Be3Zn2Te5 in Cmc2_1 / DD-r2SCANH with spin-orbit coupling / calculated band-gap energy: 2.66 eV
SrCuF4 in Pnma / r2SCAN+rVV10 / calculated band-gap energy: 1.18 eV
AlInSeS in Ima2 / DFT (r2SCAN) / calculated band-gap energy: 0.00 eV
lithium digermanate in Ccc2 / r2SCAN+rVV10 / calculated band-gap energy: 4.11 eV
Sc3IrMo4O16 in Immm / r2SCAN+U / calculated band-gap energy: 0.81 eV
Fr5SbTe4 in P1 / hybrid DFT (HSE06) / calculated band-gap energy: 1.67 eV
ZnKP in P6_3/mmc / hybrid DFT (HSE06) / calculated band-gap energy: 1.76 eV
Be3ZnTe4 in P3m1 / hybrid DFT (HSE06) / calculated band-gap energy: 2.61 eV
AlBiGeO6 in P312 / r2SCAN+rVV10 / calculated band-gap energy: 0.39 eV
Pd6Ge2Te in P-62m / hybrid DFT (HSE06) / calculated band-gap energy: 0.00 eV
lanthanum tantalate in C2/c / HSEsol / calculated band-gap energy: 5.58 eV
OsC3O3F2 in P3_1, start: r²SCAN / GW (G0W0 from r2SCAN) / calculated band-gap energy: 7.13 eV
Ga5Be2P5Se2 in Pmn2_1 / hybrid DFT (HSE06) / calculated band-gap energy: 2.25 eV
Th5Y in P-3m1 / DFT (r2SCAN) / calculated band-gap energy: 0.00 eV
RuTiCuO6 in Pc / DFT (r2SCAN) / calculated band-gap energy: 0.08 eV
Cd2SbI in I-42d / r2SCAN+rVV10 / calculated band-gap energy: 1.10 eV
Ba3CaO4 in R-3m / hybrid DFT (HSE06) / calculated band-gap energy: 3.52 eV
MgTlLi2SbSe4 in P6_3mc / hybrid DFT (HSE06) / calculated band-gap energy: 1.07 eV
V2Al6ScBe2CsO18 in R-3m / DFT (r2SCAN) / calculated band-gap energy: 3.60 eV
K4MgI6 in R-3c / hybrid DFT (HSE06) / calculated band-gap energy: 4.51 eV
LaBi2CuO4Br2 in I-4m2 / an optimally tuned hybrid with spin-orbit coupling / calculated band-gap energy: 2.00 eV
germanium nitride in P31c / hybrid DFT (HSE06) / calculated band-gap energy: 3.86 eV
NaSn2F9 in P-3c1 / DD-r2SCANH with spin-orbit coupling / calculated band-gap energy: 10.19 eV
IrPd2SiTe2 in Pnma / DFT (r2SCAN) / calculated band-gap energy: 0.00 eV